Calculated properties

| crystal | symmetry | case | experiment | method | remark | result |
|---|---|---|---|---|---|---|
| TaNbW2 | P2/m | - | - | LDA | - | density of states within about 0.4 eV of the Fermi energy 0.643 states/eV per atom |
| CoPd | Pmmn | - | - | PET-OMat-S (machine-learned potential) | - | average volume per atom 13 Å^3/atom |
| ordered Sc0.8In0.2N | C2/m | - | - | PET-MAD-S 1.6+D3(BJ) (machine-learned potential) | - | average volume per atom 11 Å^3/atom |
| (010) SnPb4Se5 surface | R-3m | film thickness 8.6 Å | - | LDA | - | theoretical bandgap energy 0.7 eV |
| W3NbS7Se | P3m1 | - | - | GFN1-xTB (tight binding) | - | density of states within about 0.4 eV of the Fermi energy 0.268 states/eV per atom |
| Au4Ti | C2/m | point defect Mo_{Ti}, substitution level 1/6 | - | PBE | - | lattice parameter a 9.287 angstrom; b-axis lattice constant 4.030 angstrom; c-axis lattice parameter 6.572 angstrom; average distance from the impurity site to the 12 nearest atoms 2.904 angstrom; relative change in volume per atom 0.255 % |
| w-BN | P63mc | - | BN (phase not stated): band gap = 5.9 eV (298 K) | HSE06@PBE | - | theoretical bandgap energy 6.5 eV |
| Mg3TeO6 | R-3 | - | - | MACE-MPA-0 (machine-learned potential) | - | average volume per atom 11 Å^3/atom |
| MoTaS4 | P-3m1 | neutral point defect V_{S} (site 1 of 4), periodic cell with 36 atoms | - | PBE+D3(BJ) | doubtful | density of states within about 0.4 eV of the Fermi energy 0.287 states/eV per atom |
| AlInO3 | R32 | - | - | MACE-MPA-0 (machine-learned potential) | - | elastic tensor component C44 79.94 GPa; Voigt-Reuss-Hill Poisson ratio ν_VRH 0.299; longitudinal wave velocity of the polycrystalline aggregate 7.199 km/s; polycrystalline shear wave velocity 3.855 km/s; Θ_D (elastic) 579.1 K |
| CaYAgGe | C2/m | (100) surface, 5.5 Å film | - | MACE-MPA-0 (machine-learned potential) | - | E_surf 0.6 J/m2 |
| (11-20) CrMo3N4 surface | P-6m2 | film thickness 4.2 Å | - | LDA | doubtful | density of states within about 0.2 eV of the Fermi energy 0.460 states/eV per atom |